Computed values

Calculations on Cu8Zn7Mo12O48 (P1) with r2SCAN+U yield a formation energy of -1.67 eV/atom.

Calculations on NaLi2TiCl6 (P1) with r2SCAN+U yield a magnetisation of 0.055 T.

As measured, Ag2CO3 (P21/m) has a formation enthalpy of -506.14 kJ/mol (298 K). Calculations on silver carbonate (P2_1/m) with r²SCAN yield a formation energy of -0.85 eV/atom.

Calculations on copper disulfide (Pa-3) with r2SCAN+rVV10 yield a wavelength (dip in reflectance) of 610 nm and a reflectance (dip in reflectance) of 5 %.